Simulation summary

[HSE06@PBE] HfSSe (space group P21/m, #11), two-dimensional structure, thickness of 2 layers: calculated smallest direct gap = 1.538 eV
[HSE03] AlBiO3(11-20) slab (space group R-3, #148), 10.1 Å thin film: calculated smallest direct gap = 3.658 eV